Computed values

Crystal & Symmetry & Functional & Remark & Result & observed \\
\hline
tetragonal CaY$_{2}$AlN & No. 123 & r²SCAN & - & volume 22.1 Å³ per atom & - \\
C26H20N6 & P-1 & r2SCAN+rVV10 & - & nearest neighbours (C–H) 1.08 Å; nearest neighbours (C–N) 1.17 Å; nearest neighbours (C–C) 1.33 Å & - \\
rhombohedral Sc$_{4}$AgZnAl$_{2}$ & No. 166 & r²SCAN & - & electrons per atom (filled shells, Al 3p) 2.9; band centre from the Fermi level (filled shells, Al 3p) -2.17 eV & - \\
rhombohedral Rb$_{3}$Pu$_{3}$SbSe$_{8}$ & No. 166 & r2SCAN+rVV10 & - & calculated band gap 0.00 eV & - \\
tetragonal LaIr$_{2}$Si$_{2}$ & No. 139 & r²SCAN & metallic, and in good metals electrons carry most of the heat & bulk over shear modulus 1.44; longitudinal sound speed 5.25 km/s; transverse sound speed 3.15 km/s; mean sound speed 3.49 km/s; Debye temperature 399 K; minimum lattice thermal conductivity 0.95 W/(m K) & - \\
tetragonal SnO$_{2}$ & No. 87 & r²SCAN & - & bulk modulus 110 GPa & SnO2 (P42/mnm): bulk modulus 203 GPa (polycrystal, 293 K, adiabatic) \\
orthorhombic LaGdO$_{3}$ & No. 62 & r²SCAN & - & shear modulus 58.0 GPa; Young's modulus 153 GPa; Poisson ratio 0.32; density 7.24 g/cm³; hydrostatic bulk modulus 136 GPa; universal anisotropy index 0.18 & - \\
orthorhombic NiIr$_{5}$ & No. 59 & r²SCAN & - & states at the Fermi level per eV per atom of its element (Ni 3d) 1.20; states at the Fermi level per eV per atom of its element (Ir 5d) 1.10 & - \\
Sr4GaMoO8 & Cmmm & r2SCAN+U & - & electrons per atom (filled shells, O 2p) 5.1; band centre from the valence band top (filled shells, O 2p) -3.25 eV & - \\
Nb12WO33 & C2 & r²SCAN & - & electron density of states mass 1.1 m_e; effective density of conduction states at 300 K 2.9e+19 per cm³; distance to the next conduction band 0.13 eV; hole mass 7.8 m_e; hole density of states mass 7.2 m_e; effective density of valence states at 300 K 4.9e+20 per cm³ & - \\
monoclinic C$_{22}$H$_{14}$Cl$_{2}$O & No. 7 & r2SCAN+rVV10 & - & mean Bader basin volume (C) 10.5 Å³; mean Bader basin volume (H) 6.6 Å³; mean Bader basin volume (O) 15.2 Å³; mean Bader basin volume (Cl) 30.8 Å³ & - \\
tetragonal TiNbMo & No. 107 & r²SCAN & - & interband ε2 (0.5 eV) 144; interband ε2 (0.75 eV) 54; interband ε2 (1 eV) 29; interband ε2 (1.25 eV) 26; interband ε2 (1.5 eV) 35; interband ε2 (2 eV) 28 & - \\
La2Ni3RuSi4 & P-4m2 & r²SCAN & - & mean interband ε2 from 800 to 2500 nm 35 & - \\
ScNbSnC & P63mc & r²SCAN & - & colour CIELAB (L*) 77; colour CIELAB (a*) -2; colour CIELAB (b*) 4; colour CIELAB (C*) 5 & - \\
cubic Au$_{6}$SiBi$_{2}$ & No. 225 & r²SCAN & - & mean Bader charge (Au) -0.45 e; mean Bader charge (Si) 1.19 e; mean Bader charge (Bi) 0.76 e & - \\
tetragonal NiAl$_{3}$ & No. 86 & r²SCAN & - & electrons per atom (filled shells, Ni 3d) 8.9; band centre from the Fermi level (filled shells, Ni 3d) -2.76 eV; electrons per atom (filled shells, Al 3p) 2.2; band centre from the Fermi level (filled shells, Al 3p) -4.41 eV & - \\